formula & symmetry & case & method & remark & result \\
\hline
intermetallic ZrTiSn (0 0 1) & No. 129 & 7.7 Å film & PBEsol+DMFT & - & largest paramagnetic-state d-shell local moment at long times 0.125 μ_B; maximum instantaneous local moment of a d shell 1.642 μ_B; mass enhancement m*/m 1.082 \\
CrPd4 & I4/m & (110) surface, 8.6 Å film & PBEsol+DMFT & not the ground state & largest paramagnetic-state d-shell local moment at long times 4.273 μ_B; maximum instantaneous local moment of a d shell 4.372 μ_B \\
MnFe6Ge6 & P6/mmm & (10-11) surface, 3.8 Å film & PBEsol+DMFT & - & largest paramagnetic-state d-shell local moment at long times 3.701 μ_B; maximum instantaneous local moment of a d shell 3.819 μ_B \\
LT-TiPtGe & - & point defect Zr$_{\mathrm{Pt}}$, 1 in 8 & PBEsol+DMFT & - & largest paramagnetic-state d-shell local moment at long times 0.404 μ_B; maximum instantaneous local moment of a d shell 1.600 μ_B \\
Nd$_2$Fe$_2$O$_3$Se$_2$ (1 0 0) & No. 139 & 3.9 Å film & PBEsol+DMFT & - & largest paramagnetic-state d-shell local moment at long times 3.780 μ_B; maximum instantaneous local moment of a d shell 3.817 μ_B \\
intermetallic TiCo$_2$Ni$_3$Al$_4$ & No. 99 & - & PBEsol+DMFT & - & largest paramagnetic-state d-shell local moment at long times 0.277 μ_B; maximum instantaneous local moment of a d shell 1.632 μ_B \\
intermetallic Pt$_5$Pd & No. 123 & - & PBEsol+DMFT & - & largest paramagnetic-state d-shell local moment at long times 0.079 μ_B; maximum instantaneous local moment of a d shell 0.747 μ_B; mass enhancement m*/m 1.016 \\
Ta$_2$NbAsP$_2$ & No. 38 & - & PBEsol+DMFT & - & largest paramagnetic-state d-shell local moment at long times 0.033 μ_B; maximum instantaneous local moment of a d shell 1.716 μ_B; mass enhancement m*/m 1.031 \\